HSE gives Lu2O2Se [P-3m1] a ΔE_f of -3.2 eV per atom.
DFT-LDA predicts that Hf₃Zr₃CoSb₂ [P6̄2m, No. 189] (remark: doubtful: it includes the strain energy of another functional's geometry) has a ΔE_f of -0.6 eV per atom.
r²SCAN predicts that Sr₂Pt₃LiAs₄ [P4̄m2, No. 115] has a DOS near E_F (about ±0.2 eV) of 0.352 states/eV per atom.
r2SCAN+rVV10 predicts that GaBAs₂ [Aem2, No. 39] has an atomic volume of 22 Å³/atom.
HSE gives Mn₂SeTe [P3m1, No. 156] (constrained to the Cd₂SeTe lattice) an arithmetic mean of the Voigt and Reuss shear moduli of 15.20 GPa, a Young's modulus (Voigt–Reuss–Hill average) of 39.31 GPa, a C11 of 52.94 GPa, a C12 of 22.59 GPa, a C13 of 19.19 GPa and a C33 of 57.65 GPa.
r2SCAN-L gives La₆O₆SeS₂ [P3̄1m, No. 162] a m_e* of 0.94 m_e.
r²SCAN predicts that HfAu₅Zn₄ [P4/mmm, No. 123] (biaxially strained by -2% in the (001) plane) has a strain perpendicular to the (001) plane of 3.210 %.
r²SCAN gives BaSiBr6 [Fm-3m] an atomic volume of 43 Å³/atom.
GGA-PBEsol gives Sc2MnGa [P4/mmm] a ΔE_f of -0.3 eV per atom.
r²SCAN gives D024 HfPd₃ (remark: without LO-TO splitting) a maximum zone-center phonon frequency (no LO-TO splitting) of 218 cm^-1.
WC predicts that Fe₃PtNi₂ [Cmmm, No. 65] has a DOS near E_F (about ±0.2 eV) of 0.634 states/eV per atom, a spin polarization around the Fermi energy of -33.66 % and a largest single-site spin moment (m_max) of 2.648 Bohr magnetons.
HSE gives FeSbO4 [I41md] (+1.2% biaxial strain in the (001) plane) a calculated electronic band gap of 2.9 eV.